{"formula": "ordered KPbAs0.5Sb0.5", "sg": "P3m1", "case": "(11-20) slab, film thickness 4.4 Å", "xc": "HISS", "computed direct band gap [eV]": 1.227}